| Compound | Case | Method | Remark | Lowest-energy charge state throughout the 4H-SiC gap [e] |
|---|---|---|---|---|
| a C dangling bond (backed by three Si) with N in place of the C near the interface of SiO2 on the polar faces of 4H-SiC | 1.0 Å into the 4H-SiC from interface 2, the C face, (000-1), of 4H-SiC against SiO2 | r²SCAN | one site in one model; shallow levels aren't counted | 0.00 |